Computed values

Task: estimate the r2SCAN result for interstitially incorporated Co in amorphous Nb₂O₅ (charge state +3, ground-state site in each structural model, averaged over models) (remark: this method missed its lab check; a learned potential made the glass).
Answer: distance between Co and the closest atom 1.79 Å

Task: estimate the r2SCAN result for interstitially incorporated Co in amorphous La₂O₃ (charge state +2, ground-state site in each structural model, averaged over models) (remark: this method missed its lab check; a learned potential made the glass).
Answer: distance between Co and the closest atom 1.84 Å